First-principles data

formula & space group & case & theory & remark & result \\
\hline
Hf5ScRu4Ga2 & I4/mmm & - & r2SCAN & - & density 11.89 g/cm³; mean distance to the nearest neighbour 2.788 Å; lattice constant a 4.627 Å; lattice constant c 19.32 Å; mean distance from Sc to its 14 nearest neighbours 3.005 Å; mean distance from Hf to its 14 nearest neighbours 3.006 Å \\
Sn2Ge3SeTe4 & R3m & (11-20) surface, 4.3 Å film & PBEsol & - & ionization energy 4.64 eV \\
La3Al3Si(010) & Imm2 & 4.4 Å thin film & HSE12+SOC & - & work function 3.10 eV \\
Ag4Al3(010) & Cm & 4.4 Å thin film & PBEsol & - & density of states within about 0.2 eV of the Fermi level 0.443 states/eV per atom \\
AcBr2I & Cmcm & - & HSE06 & - & lattice constant a 4.695 Å; lattice constant b 12.60 Å; lattice constant c 9.522 Å; density 6.056 g/cm³; mean distance to the nearest neighbour 3.223 Å; shortest distance between two atoms 3.173 Å \\
TiVAl2 & P4/mmm & - & SevenNet-l3i5 (machine-learned potential) & - & formation energy -0.33 eV per atom \\
Li2PbSnS2Se2 & C2 & neutral H interstitial (H_i), vs. pure elements, 32 atoms/cell & PET-OMAD-S (machine-learned potential) & - & formation energy 0.49 eV \\
PbCdI4 & C2/m & - & r2SCAN+D3(BJ) & - & electron effective mass 0.42 electron masses \\
YCuMnGe2 & I-4m2 & neutral Ge-on-Mn antisite (Ge_Mn), cell size N_atoms = 25 & HSE06 & - & density of states within about 0.4 eV of the Fermi level 0.288 states/eV per atom; spin polarisation near the Fermi level -32.23 %; net spin moment of the cell 14.52 μB; largest spin moment on one atom 3.899 μB \\
CaCu2P2(100) & P4/nmm & 7.9 Å thin film & r2SCAN & - & density of states within about 0.2 eV of the Fermi level 0.471 states/eV per atom \\
Fe6Ge2P & P-62m & (10-10) surface, 10.9 Å film & HSE06 & doubtful: it includes the strain energy of another functional's geometry & surface energy 1.18 J/m² \\
Zr2CuSi4 & Cmcm & (001) surface, 5.5 Å film & EV93 & - & work function 3.90 eV \\